According to r2SCAN, Mg7Sb (Fm-3m) has a 5s-projected electron count per Sb site in the occupied bands of 1.9, an occupied Sb 5s band center relative to the Fermi level of -9.58 eV, a 5p-projected electron count per Sb site in the occupied bands of 4.7 and an occupied Sb 5p band center relative to the Fermi level of -3.19 eV.